Calculated properties

MgZn7Se8 (#216), substitutional germanium on the selenium site (Ge_Se), an ordered alloy, on the 16e site with 4 Zn neighbours at a mean 2.47 Å
functional: r²SCAN
remark: this charge state isn't settled
germanium Bader net charge at a total defect charge of +2: 0.19 e
germanium Bader net charge at a total defect charge of +1: -0.08 e

Zn4SeS3 (#215), substitutional germanium on the sulfur site (Ge_S), an ordered alloy
functional: r²SCAN
germanium Bader net charge at a total defect charge of +4: 0.86 e
germanium Bader net charge at a total defect charge of 0: -0.35 e
germanium Bader net charge at a total defect charge of -1: -0.48 e
germanium Bader net charge at a total defect charge of -2: -0.56 e